formula	symmetry	system	functional	remark	result
F-terminated amorphous HfO2 (6.7 F nm⁻²)	-	O atom (bonded to C, and to Hf of the surface; accepting an H bond from O) of intact adsorbed hexafluoroacetylacetone (enol), coverage 0.84 per nm²	PBEsol ΔSCF on r²SCAN+rVV10 geometries	its lab check passed, but had no case like this; one small patch, and a learned potential made the glass; the surface is metastable, as it has a lower form; a bond of the surface opens	E_B(O 1s) (adsorbate-free surface E_vac = 0, calibrated to one experimental line) 537.27 eV; E_B(O 1s) − E_B(substrate O 1s) 1.49 eV
amorphous Ga-Zn oxide (Ga:Zn = 1:2)	-	O atom (bonded to 1 Ga and 3 Zn; 3.18 Å from the defect) at an O vacancy with one H 3.9 Å away (charge -1; as H on metal; the missing O was bonded to 4 Zn; the metals nearest to the vacant site are Zn at 1.6 Å, Zn at 1.8 Å, Zn at 1.9 Å, Zn at 2.1 Å and Zn at 2.9 Å)	LAK on r²SCAN geometries	such values missed their lab check; a learned potential made the glass; it may ionize in a larger cell; metals trap two of the electrons, and in HSE06 such forms are almost never as stable as charge +1; the sign means little, as η is near 1	¹⁷O C_Q 3.01 MHz
reaction Ir(EtCp)(CO)2* → Ir(EtCp)(CO)* + CO* on Ir(111) precovered with 5.6 NH per nm²	-	1.61 nm² cell	harmonic transition-state theory on optB88-vdW//rev-vdW-DF2	the same calculation in rev-vdW-DF2 missed its lab check on clean surfaces' barriers; the layer has a lower arrangement that the search missed; the barrier may be too high, as the path starts above the reactants' lowest state; the layer rearranges into a higher form than its reference, and a lower one may exist; the search may have missed a lower arrangement of the layer; may be too fast, as any rise to the separated fragments isn't counted	log10 of the probability of reaction per impinging gas molecule at 300 °C, provided the layer does not block it 0.0
Ta2C (tantalum hemicarbide)	P-3m1	Pt substituting for C	PBEsol on r²SCAN geometries	not checked against measurements	heat of solution of platinum (references: bulk Pt, diamond-phase carbon) 6.37 eV
diamond-cubic Ge	Fd-3m	B on Ge's site next to S on Ge's site, at the measured lattice, charge +1, atom: S with 3 Ge at 2.43 Å and 1 B at 3.10 Å, part of the defect	HSE06 ΔSCF on r²SCAN geometries	such values missed their lab check, which had only other elements; one k-point can split like atoms by about 0.3 eV	S 2p binding energy minus that of sulfur substituting for germanium in charge state 0 0.59 eV
amorphous Ga-Zn oxide (Ga:Zn = 2:1)	-	Zn atom (bonded to 4 O; 3.37 Å from the defect) at an O vacancy with two H 3.4 and 5.8 Å away (charge +2; as one H on metal and a hydroxyl; the missing O was bonded to 2 Ga and 1 Zn; the metals nearest to the vacant site are Ga at 1.7 Å, Ga at 2.0 Å, Zn at 2.2 Å, Ga at 3.3 Å and Zn at 3.4 Å)	r2SCAN meta-GGA	not checked against measurements; a learned potential made the glass; includes a lasting rearrangement of the glass; without the cell's charged background, about 0.2 eV higher per unit of positive charge; with the core hole its sign may differ	initial-state contribution to the Zn 1s binding energy shift from the average over Zn atoms in the defect-free film 0.38 eV; ΔE_B(Zn 1s, initial state) with respect to the same site in the defect-free cell -0.08 eV
hydrogen interstitial (H_i) in amorphous In-La oxide with In:La = 5:1	-	charge -1, as a hydroxyl whose O is bonded to In at 2.16 Å, In at 2.20 Å, In at 2.49 Å, with the next O 1.67 Å from H	r2SCAN meta-GGA	a learned potential made the glass; this method's wavenumbers just missed their lab check	harmonic wavenumber of the O–H stretching mode 3179 cm^-1; O–H distance 0.990 angstrom; Bader charge of the hydrogen atom 0.60 e
hafnon (hafnium orthosilicate)	-	pair made of F substituting for O and a Si-on-Hf antisite, charge +2, spin 1/2, about C1 symmetry, nucleus: O with 1 Si at 1.67 Å and 1 Hf at 2.15 Å, with the most spin	HSE06 hybrid DFT	-	atomic p spin population ρ_p (PAW sphere) 0.611 electrons
InF3(s)	R-3c	etch reaction InF3(s) + CF3COOH(g) → InF2(CF3COO)(g) + HF(g)	RPBE//r²SCAN+rVV10	only r2SCAN+rVV10 has a lab check's verdict	overall reaction energy per removed atom 1.60 eV
w-aluminum nitride	-	K substituting for Al, net spin 0 μB at charge 0 and 1 μB at charge -1	HISS	the spin is unsure; may be a broken-symmetry spin state; from an extrapolated curve; such barriers missed their lab check, and real ones can be far lower	classical hole capture barrier at charge -1 from the configuration coordinate diagram 0.41 eV
sphalerite-type cadmium telluride	-	Er substituting for Cd	DD-RSH-CAM	this method missed its lab check	upper limit of the stable charge-state range 1 e; lowest thermodynamically stable charge state 0.00 e
Si28B6P4O75 glass (a borophosphosilicate with Si, B and P in the atomic proportions 14:3:2)	-	reaction P-O + HBr → P-Br + H-O of one molecule with one P-O bond, at one 1.56 Å bond picked as typical, with the attacked P bonded to 4 O, and the leaving O to 1 P and 1 Si at an angle of 143° to the bond	r²SCAN+rVV10	this method missed its lab check on reaction energies; the glass is a bond-switching model; other bonds change too; includes a lasting rearrangement of the glass	reaction energy ΔE referenced to the isolated molecule and the bare glass, negative if favorable 1.05 eV
V_O defect in amorphous In-W oxide, In/W = 14/1	-	Fermi level at the conduction band minimum, against ½O2	HISS	a learned potential made the glass; not checked against measurements; single trapped electrons weren't searched, and may be lower in hybrids; some of its traps are shallow in r2SCAN, and may ionise in a larger cell; at some sites another trap is over 1 eV lower	formation energy spread (1σ) over sites at charge 0 0.84 eV
OH-terminated amorphous InGaZnO4 (6.9 OH nm⁻²)	-	C atom (in C12H29N3Ta; bonded to 3 H and C; one of 7 alike) of the adsorbed product of the step O-H* + Ta(NtBu)(NEt2)3 → O-Ta(NtBu)(NEt2)2* + HNEt2, coverage 0.86 per nm²	r²SCAN on r²SCAN+rVV10 geometries	one small patch, and a learned potential made the glass; the surface is metastable, as it has a lower form; the product may have lower forms	Bader atomic charge q(C) in the electronic ground state 0.02 e; QTAIM charge of C in the presence of the core hole, including the hole's charge -1.09 e; change in adsorbate Bader electron population from the ground state to the core-hole state (overestimates electron transfer) 0.12; initial-state C 1s CLS range over like atoms (max − min) 0.58 eV
alpha-aluminium oxide	-	pair made of Ga substituting for Al and Cu in an interstitial position, charge 0, spin 1/2, about C3 symmetry, nucleus: Cu with 1 Ga at 2.10 Å, 6 O at 2.12 to 2.17 Å and 1 Al at 2.28 Å, part of the defect, 2.1 Å from the atom with the most spin	DD-PBE0 on HSE06 geometries	transition-metal guests' couplings missed their lab check; this charge is never the stable one; much of the isotropic part may be the PAW potential's error; the orbital term is left out, and may be large	⁶³Cu isotropic hyperfine constant 964 MHz
amorphous In-Ga-Zn oxide (In:Ga:Zn = 5:1:3)	-	O atom (bonded to 3 In; 2.27 Å from the defect) at interstitial H (charge -1; as H on metal; nearest metals Zn at 1.7 Å, In at 1.9 Å, In at 2.7 Å, In at 3.3 Å and Ga at 3.3 Å)	r2SCAN meta-GGA	not checked against measurements; a learned potential made the glass; usually not the lowest form at this charge; without the cell's charged background, about 0.2 eV higher per unit of positive charge; with the core hole its sign may differ	initial-state contribution to the O 1s binding energy shift from the average over O atoms in the defect-free film -0.77 eV; ΔE_B(O 1s, initial state) with respect to the same site in the defect-free cell -0.37 eV